Simulation summary

Calculations on a germanium-on-aluminum substitution (site 1 of 2) in In2GaAl3Sb6 (space group P1, no. 1) (site fraction 1/9) with r2SCAN+rVV10 yield a calculated largest gap near E_F of 0.650 eV and a calculated highest occupied to lowest unoccupied eigenvalue gap of 0.000 eV.